{"formula": "Ca4TaN4", "sg": "P-1", "xc": "r²SCAN", "formation energy [eV/atom]": -1.30}
{"formula": "Tl2PuS2Cl2", "sg": "No. 63", "xc": "r2SCAN+rVV10", "formation energy [eV/atom]": -1.40}
{"formula": "Sc4MnZn", "sg": "No. 2", "xc": "r²SCAN", "formation energy [eV/atom]": -0.12}
{"formula": "Co3CrS4", "sg": "No. 8", "xc": "r²SCAN", "formation energy [eV/atom]": -0.53}
{"formula": "Sr3Fe(CN)3", "sg": "P-3", "xc": "r²SCAN", "formation energy [eV/atom]": -0.65}
{"formula": "Ba4Pd2In3", "sg": "No. 12", "xc": "r²SCAN", "formation energy [eV/atom]": -0.56}
{"formula": "AgTa2Se2S4", "sg": "No. 12", "xc": "r2SCAN+rVV10", "formation energy [eV/atom]": -0.77}
{"formula": "bilayer nickelate La-326", "xc": "r2SCAN+U", "formation energy [eV/atom]": -2.82}
{"formula": "La3PN", "sg": "No. 11", "xc": "r2SCAN+rVV10", "formation energy [eV/atom]": -1.28}
{"formula": "K2NpSnCl8", "sg": "P2/m", "xc": "r2SCAN+rVV10", "formation energy [eV/atom]": -1.96}
{"formula": "FeMo2O8(O2)", "sg": "P-1", "xc": "r2SCAN+rVV10", "formation energy [eV/atom]": -1.49}
{"formula": "Ca6N3H2", "sg": "No. 12", "xc": "r²SCAN", "formation energy [eV/atom]": -0.92}